Calculated properties

We ran r²SCAN on BaCaZnF6 (space group Imma) and found that its average volume per atom is 14.7 Å^3/atom.
When orthorhombic Li2La2Si3 (space group Cmcm, No. 63) is calculated with r²SCAN, the average volume per atom is 21.1 Å^3/atom.
We ran r²SCAN on tetragonal GdMnON (space group P4/nmm, No. 129) and found that its average volume per atom is 14.8 Å^3/atom.
We ran r2SCAN+rVV10 on K3BiPu2S6 (space group C2/m) and found that its average volume per atom is 26.8 Å^3/atom.
When monoclinic Rb3NaPd2As2 (space group Pm, No. 6) is calculated with r2SCAN+rVV10, the average volume per atom is 28.9 Å^3/atom.
We ran r²SCAN on Zr2AlN (space group R-3m) and found that its average volume per atom is 16.4 Å^3/atom.
We ran r²SCAN on hexagonal LaAu2 (space group P6/mmm, No. 191) and found that its average volume per atom is 24.3 Å^3/atom.
When tetragonal CaRh2Zn2 (space group P4/mbm, No. 127) is calculated with r²SCAN, the average volume per atom is 15.9 Å^3/atom.
We ran r²SCAN on tetragonal V2FeIr9 (space group P4/mmm, No. 123) and found that its average volume per atom is 13.8 Å^3/atom.
We ran r²SCAN on orthorhombic Ca2Pd5Cu5 (space group Pmmm, No. 47) and found that its average volume per atom is 16.2 Å^3/atom.
We ran r²SCAN on Ti4ZnAlC2 (space group P-6m2) and found that its average volume per atom is 13.8 Å^3/atom.
We ran r2SCAN+rVV10 on monoclinic arsenenic acid (space group P2_1/c, No. 14) and found that its average volume per atom is 11.6 Å^3/atom.
When tetragonal CeNiGa6 (space group P4/mmm, No. 123) is calculated with r²SCAN, the average volume per atom is 17.7 Å^3/atom.
We ran r2SCAN+U on Na2LiCrCl6 (space group R3) and found that its average volume per atom is 21.7 Å^3/atom.
We ran r²SCAN on orthorhombic Cu3InS4 (space group Pmn2_1, No. 31) and found that its average volume per atom is 19.1 Å^3/atom.
When tetragonal CaPdZnGa2 (space group I-4m2, No. 119) is calculated with r²SCAN, the average volume per atom is 18.8 Å^3/atom.